According to r2SCAN+rVV10, Y4SbSe2 (space group No. 63) has a wavelength (dip in reflectance) of 430 nm and a reflectance (dip in reflectance) of 27 %.

At the r²SCAN level, ScCoAl3 (space group Pnma) shows a wavelength (dip in reflectance) of 670 nm and a reflectance (dip in reflectance) of 43 %.